Calculated properties

| Compound | Space group | System | Method | Remark | Surface formation energy [J m⁻²] | experiment |
|---|---|---|---|---|---|---|
| TaW4Ir5 | P4/mmm | (110) face, 7.8 Å thick film | DFT-r2SCAN | - | 3.61 | - |
| Ba2Sr3Pd | Immm | (010) surface, 11.9 Å film | DFT-HSE06 | doubtful: it includes the strain energy of another functional's geometry | 0.35 | - |
| Ca3Al2Si2 | Immm | (010) face, 4.5 Å thick film | CHGNet 0.3.0 (machine-learned potential) | - | 0.53 | - |
| MnFe3PtNi3 | P4mm | (110) surface, 5.5 Å film | DFT-HSE06 | doubtful: it includes the strain energy of another functional's geometry | 1.95 | - |
| BeHgS2 | I-42d | (110) face, 5.8 Å thick film | DFT-HSE06 | - | 0.37 | - |
| CaZn3Ga | I4mm | (100) face, 6.3 Å thick film | DFT-r2SCAN | - | 1.05 | - |
| BaPdZnAl | R3m | (11-20) surface, 8.7 Å film | DFT (LDA) | doubtful: it includes the strain energy of another functional's geometry | 0.98 | - |
| B5PAs2Sb2 | Imm2 | (010) face, 5.2 Å thick film | MS-PBEl | doubtful: it includes the strain energy of another functional's geometry | 1.34 | - |
| CuGaAl | P4/nmm | (100) face, 4.1 Å thick film | DFT-r2SCAN | - | 1.19 | - |
| In4P3As | P3m1 | (11-20) face, 8.4 Å thick film | SOGGA | doubtful: it includes the strain energy of another functional's geometry | 0.56 | - |
| TiPt | P4/mmm | (110) face, 17.7 Å thick film | MEAM (force field) | - | 2.87 | - |
| Pd5Se | C2/m | (100) surface, 11.5 Å film | r2SCAN+SOC | - | 1.09 | - |
| Heusler NbNi2Ga | Fm-3m | (110) surface, 6.3 Å film | MACE-MPA-0 (machine-learned potential) | - | 1.76 | - |
| BaMn3As3 | P63/m | (10-10) face, 15.0 Å thick film | DFT-PBEsol | doubtful: the cells may be in different spin or electronic states, so their differences needn't come from the stated change | 0.35 | - |
| Y3Sc2 | C2/c | (001) face, 4.1 Å thick film | N12 | doubtful: it includes the strain energy of another functional's geometry | 1.40 | - |
| VCr5 | Cmmm | (010) surface, 12.0 Å film | DFT-PBEsol | - | 3.56 | - |
| RuIr | Pmma | (001) face, 9.4 Å thick film | r2SCAN+rVV10 | doubtful: it includes the strain energy of another functional's geometry | 3.40 | - |
| Cs5CuSb2 | R-3m | (11-20) face, 6.3 Å thick film | PET-MAD-S 1.6 (machine-learned potential) | - | 0.18 | - |
| Ca2Pd2Ag | Immm | (100) face, 6.7 Å thick film | HSE12s+SOC | doubtful: it includes the strain energy of another functional's geometry | 0.90 | - |
| WRh2 | I41/amd | (001) surface, 17.2 Å film | DFT-HSE06 | doubtful: it includes the strain energy of another functional's geometry | 3.46 | - |
| Sc2Pt3Sn | P-3m1 | (10-10) face, 8.0 Å thick film | r2SCAN+SOC | doubtful: it includes the strain energy of another functional's geometry | 1.22 | - |
| CdZn3S3Te | Cm | (010) face, 7.9 Å thick film | DFT-r2SCAN | - | 0.22 | - |
| rutile GeO2 | P42/mnm | (100) face, 11.1 Å thick film | DFT-PBEsol | - | 1.05 | - |
| Ca2CdSb2 | Pnma | (110) surface, 7.7 Å film | BEEF-vdW | doubtful: it includes the strain energy of another functional's geometry | 0.73 | - |
| HfTa4C5 | I4/m | (100) surface, 10.6 Å film | DFT-HSE06 | doubtful: it includes the strain energy of another functional's geometry | 2.47 | - |
| Ga3N2P | Imm2 | (100) face, 10.2 Å thick film | DFT (LDA) | doubtful: it includes the strain energy of another functional's geometry | 1.16 | - |
| BeCd3S2Te2 | R3m | (11-20) face, 8.4 Å thick film | DFT-HSE06 | - | 0.23 | - |
| M-type GdTaO4 | C2/c | (110) face, 9.6 Å thick film | DFT-r2SCAN | - | 1.19 | - |
| Ag | Fm-3m | (311) face, 8.6 Å thick film | SCC-DFTB (tight binding) | - | 1.25 | Ag (Fm-3m): mean surface energy 1.14 J/m² |
| InAl5As6 | C2 | (100) face, 18.3 Å thick film | r2SCAN+D4 | - | 0.95 | - |
| RbBa2TaO5 | Immm | (100) face, 4.0 Å thick film | DFT-r2SCAN | - | 0.47 | - |
| YRh2B2C | I4/mmm | (100) face, 7.5 Å thick film | DFT (LDA) | doubtful: it includes the strain energy of another functional's geometry | 2.28 | - |